Calculated properties

Na2S2 (sodium sulfide) in Pnnm; r2SCAN meta-GGA; E_form -0.97 eV atom⁻¹ [expt.: Na2S2 (P-62m): formation enthalpy -94.9 kcal/mol (298 K)]
TaO2F in Cc; r2SCAN+rVV10; E_form -3.26 eV atom⁻¹
Ba3Co(CN)3 in P63/m; r2SCAN meta-GGA; E_form -0.73 eV atom⁻¹
MgPtIn2 intermetallic in Fm-3m; r2SCAN meta-GGA; E_form -0.24 eV atom⁻¹